Calculated properties

Within PBEsol, α-Ti (P6₃/mmc, #194) ((0001) biaxial strain, ε = -0.5%) is found to have a N(E) within ~0.2 eV of E_F of 1.055 states/eV per atom, a ⟨v_F⟩ of 2.774 10⁵ m/s, a strain energy per atom of 1.132 meV atom⁻¹ and an average in-plane stress (σ_xx + σ_yy)/2 (tensile > 0) of -1.044 GPa.